Calculated properties

r²SCAN gives CsTh3S4 in R-3m a formation energy per atom of -2.00 eV/atom.

r²SCAN+rVV10 predicts that Pr2Os3Rh3B4 in P6/mmm has a formation energy per atom of -0.50 eV/atom.

r²SCAN gives Sr2MgSi in P4/nmm a formation energy per atom of -0.33 eV/atom.

HSE gives Cu4HfS3 in P-43m a formation energy per atom of -0.58 eV/atom.

r²SCAN gives Rb2LiAlF6 in Pmm2 a formation energy per atom of -3.44 eV/atom.

r²SCAN+rVV10 predicts that SrIn2 in P6_3/mmc has a formation energy per atom of -0.63 eV/atom.

r²SCAN gives orthorhombic MnP in Pnma a formation energy per atom of -0.56 eV/atom. Experiment gives MnP (Pnma) a formation enthalpy of -23 kcal/mol (298 K).

r²SCAN+U gives KNi2CoO6 in Cmcm a formation energy per atom of -1.16 eV/atom.

r²SCAN gives Cu2ZnTiTe4 in Pmn2_1 a formation energy per atom of -0.39 eV/atom.

GGA-PBE predicts that CaPt3 in Pm-3m has a formation energy per atom of -0.57 eV/atom.

r²SCAN+rVV10 predicts that KSbTe in Cmme has a formation energy per atom of -0.46 eV/atom.

r²SCAN+rVV10 predicts that LiBeF3 in Ama2 has a formation energy per atom of -3.36 eV/atom. Measurements on LiBeF3 (phase not stated) find a formation enthalpy of -1632.6 kJ/mol, or -3.3842 eV/atom.

r²SCAN predicts that ScTcSi in P-62m has a formation energy per atom of -0.77 eV/atom.

r²SCAN predicts that Ho2Ag3Cd2Al in R-3m has a formation energy per atom of -0.30 eV/atom.

r²SCAN predicts that Ho2Ni2BeB6 in Cmmm has a formation energy per atom of -0.62 eV/atom.

r²SCAN+rVV10 predicts that alpha-chromium oxyhydroxide in R3m has a formation energy per atom of -1.96 eV/atom. When Cr2O3(H2O) (phase not stated) is measured, the formation enthalpy is -360 kcal/mol (298 K).

GGA-PBEsol gives α-titanium(III) oxide a formation energy per atom of -3.00 eV/atom. In experiments on it, the formation enthalpy is -1520.8 kJ/mol (298 K).

r²SCAN gives zircon-type yttrium arsenate in I4_1/amd a formation energy per atom of -2.62 eV/atom.

r²SCAN gives Na2RhSb in F-43m a formation energy per atom of -0.20 eV/atom.

r²SCAN+rVV10 predicts that ThOCl2 in P2_1/m has a formation energy per atom of -3.23 eV/atom. In experiments on ThOCl2 (Pbam), the formation enthalpy is -1232.2 kJ/mol (298 K).

r²SCAN+U gives Li3CoF5 in P21/c a formation energy per atom of -2.86 eV/atom.

rev-vdW-DF2 gives InGaSeS in P-3m1 a formation energy per atom of -0.55 eV/atom.

r²SCAN gives UWB4 in Cmmm a formation energy per atom of -0.54 eV/atom.

r²SCAN gives iron tetranitride in P-1 a formation energy per atom of 0.51 eV/atom.